DFT results

Compound; Space group; Method; Plasma frequency [eV]; vF,rms [×10⁵ m/s]; Bulk resistivity × electron mean free path [×10⁻¹⁶ Ω m²]; Minimum plasma frequency [eV]; Maximum Drude plasma frequency [eV]; ρλ product along the best axis [×10⁻¹⁶ Ω m²]
tetragonal Ge4Pd3SnSr2; P-4m2; r²SCAN; 4.24; 6.45; 18.7; 2.85; 4.78; 15.1